Simulation summary

OH-terminated amorphous SiO$_{2}$ (4.1 OH nm⁻²), band of the symmetric C-H stretch of CH2 bonded to C and Si (mixed with the symmetric C-H stretch of CH2 bonded to two C; one mode per cell) at the reacting site after the step O-H* + Si(nPr)Cl3 → O-Si(nPr)Cl2* + HCl, in-plane cell area of 1.5 nm² / PBEsol (remark: one small patch, and a learned potential made the glass; the product may have lower forms) / d$_{avg}$ of the bonds involved in the stretching mode: 1.108 angstrom